DFT results

At the r²SCAN-L level, trigonal Ta2WS4Te2 (P3m1) shows a N(E) within ~0.2 eV of E_F of 0.752 states/eV per atom.

At the r²SCAN-L level, tetragonal hafnium gallium carbide (Hf6Ga2C) (P4/mmm) shows a N(E) within ~0.2 eV of E_F of 0.768 states/eV per atom.

According to DFT-r2SCAN, orthorhombic barium erbium palladium oxide (BaEr2PdO5) (Immm) has a N(E) within ~0.2 eV of E_F of 0.315 states/eV per atom, a spin polarization near E_F of -83.32 % and a largest local magnetic moment (spin contribution) of 2.925 μ_B.

At the DFT-PBEsol level, tetragonal praseodymium titanium germanide (PrTiGe) (P4/nmm) (under biaxial strain of +2.4% in the (100) plane) (remark: doubtful) shows a N(E) within ~0.2 eV of E_F of 3.465 states/eV per atom and a spin polarization near E_F of 70.98 %.

According to DFT-r2SCAN, tetragonal Zr-Ir-Pd compound ZrIr2Pd (P4/mmm) has a N(E) within ~0.2 eV of E_F of 0.625 states/eV per atom, a ⟨v_F⟩ of 4.914 10⁵ m/s, a shear modulus (VRH average) of 134.5 GPa, a Young's modulus E in the Hill approximation of 342.9 GPa, a single-crystal elastic constant C11 of 392.8 GPa and a single-crystal elastic constant C12 of 172.4 GPa.

At the DFT-r2SCAN level, CaIn2As (P4/mmm) shows a N(E) within ~0.2 eV of E_F of 0.358 states/eV per atom and a ⟨v_F⟩ of 8.469 10⁵ m/s.

At the MVS level, hexagonal GdPdAl shows a N(E) within ~0.2 eV of E_F of 0.648 states/eV per atom, a spin polarization near E_F of 5.41 % and a largest local magnetic moment (spin contribution) of 6.871 μ_B.

According to SCAN, Mo2Ag2NiAl3 (P4mm) has a N(E) within ~0.2 eV of E_F of 0.450 states/eV per atom, a spin polarization near E_F of -2.94 % and a largest local magnetic moment (spin contribution) of 1.063 μ_B.

At the PBEsol+SOC level, WC-type ruthenium monoboride shows a N(E) within ~0.2 eV of E_F of 0.283 states/eV per atom.

At the WC level, orthorhombic Ba-Sr-Pt-Sn compound BaSrPt2Sn6 (Amm2) (remark: doubtful) shows a N(E) within ~0.2 eV of E_F of 0.413 states/eV per atom.

At the DFT-r2SCAN level, orthorhombic Ta-W-Nb compound TaW5Nb (Fmm2) shows a N(E) within ~0.2 eV of E_F of 0.395 states/eV per atom.

According to rev-vdW-DF2, Y2PbC (P63/mmc) has a N(E) within ~0.2 eV of E_F of 0.412 states/eV per atom.

At the DFT-HSE06 level, tetragonal Ti-Ir-Rh compound Ti2IrRh5 (I4/mmm) shows a N(E) within ~0.2 eV of E_F of 0.561 states/eV per atom.

According to DFT-PBEsol, orthorhombic Nb-Cu compound NbCu2 (Immm) has a N(E) within ~0.2 eV of E_F of 0.500 states/eV per atom and a ⟨v_F⟩ of 4.004 10⁵ m/s.

According to rev-vdW-DF2, trigonal HfTiSe2Te2 (P3m1) (at 1.5 gigapascals) has a N(E) within ~0.2 eV of E_F of 0.359 states/eV per atom.

According to r²SCAN-L, tetragonal silver copper chloride (AgCu2Cl4) (P-42m) (at 4 gigapascals) (remark: doubtful: the average over energy may be far from the value at the Fermi level itself, and can even change the other way) has a N(E) within ~0.2 eV of E_F of 1.025 states/eV per atom.

According to HSEsol, cubic Mn-Ni compound MnNi7 (Fm-3m) has a N(E) within ~0.2 eV of E_F of 0.404 states/eV per atom, a spin polarization near E_F of -41.85 % and a largest local magnetic moment (spin contribution) of 3.848 μ_B.

According to r²SCAN-L, hexagonal titanium sulfide (Ti2S) (P63/mmc) (in the Hf2S lattice) has a N(E) within ~0.2 eV of E_F of 1.031 states/eV per atom.

According to DFT-r2SCAN, Ta2VS2Se4 (P3m1) has a N(E) within ~0.2 eV of E_F of 0.332 states/eV per atom, a spin polarization near E_F of -0.73 % and a largest local magnetic moment (spin contribution) of 1.217 μ_B.

At the HSE12 level, TaTe2 (Fmm2) shows a N(E) within ~0.2 eV of E_F of 0.675 states/eV per atom and a ⟨v_F⟩ of 3.484 10⁵ m/s.

At the DFT (LDA) level, C16 Al2Cu (-2.25% axial strain along [100] at fixed cross-section) shows a N(E) within ~0.2 eV of E_F of 0.331 states/eV per atom, a strain energy of 4.549 meV/atom and a uniaxial stress σ (positive in tension) of -4.710 GPa.

At the DFT-PBEsol level, tetragonal Fe-Co-Pd-Ni compound Fe5CoPd2Ni2 (P4/mmm) (under biaxial strain of -2% in the (001) plane) shows a N(E) within ~0.2 eV of E_F of 0.828 states/eV per atom, a spin polarization near E_F of -52.00 %, a largest local magnetic moment (spin contribution) of 2.849 μ_B and a ⟨σ_∥⟩ (tension positive) of -4.449 GPa.

At the MVS level, hexagonal titanium molybdenum indium carbide (TiMoInC) (P63mc) shows a N(E) within ~0.2 eV of E_F of 0.385 states/eV per atom.

According to DFT-HSE06, Nb4W2RuCu (R-3m) has a N(E) within ~0.2 eV of E_F of 0.447 states/eV per atom.

According to BEEF-vdW, Zr8Rh (I4/mmm) (on the lattice of Nb8Rh) has a N(E) within ~0.2 eV of E_F of 1.228 states/eV per atom.

At the TM level, cubic Ni-Cd compound Ni7Cd (Fm-3m) (in the Ni7Zn lattice) shows a N(E) within ~0.2 eV of E_F of 1.109 states/eV per atom, a spin polarization near E_F of -67.69 % and a largest local magnetic moment (spin contribution) of 0.510 μ_B.

At the TM level, tetragonal HfZrCo2Pt2Zn2 (P-4m2) shows a N(E) within ~0.2 eV of E_F of 0.301 states/eV per atom, a spin polarization near E_F of 83.95 % and a largest local magnetic moment (spin contribution) of 1.163 μ_B.

At the DFT-r2SCAN level, Zr3TaC2N2 (R-3m) (-1% biaxial strain in the (0001) plane) shows a N(E) within ~0.2 eV of E_F of 0.285 states/eV per atom, a strain energy of 4.130 meV/atom and a ⟨σ_∥⟩ (tension positive) of -5.447 GPa.

At the MGGAC level, monoclinic lutetium molybdenum carbide (Lu2Mo2C3) (C2/m) shows a N(E) within ~0.2 eV of E_F of 0.299 states/eV per atom.

At the DFT-PBEsol level, tetragonal Ag-Cu compound Ag9Cu (P4/m) (under biaxial strain of +3% in the (100) plane) shows a N(E) within ~0.2 eV of E_F of 0.267 states/eV per atom, a strain energy of 7.115 meV/atom and a ⟨σ_∥⟩ (tension positive) of 2.256 GPa.

According to DFT-PBEsol, TiFeO3 (R-3m) (on the lattice of TiRuO3) (remark: doubtful) has a N(E) within ~0.2 eV of E_F of 0.884 states/eV per atom, a spin polarization near E_F of -79.39 % and a largest local magnetic moment (spin contribution) of 2.282 μ_B. Experimentally, unstrained TiFeO3 (ilmenite, R-3) has an ordered moment of 4 μB (for Fe).

According to DFT-HSE06, tetragonal hafnium germanide (Hf3Ge2) (P4/mbm) (at 2.5 gigapascals) has a N(E) within ~0.2 eV of E_F of 0.481 states/eV per atom.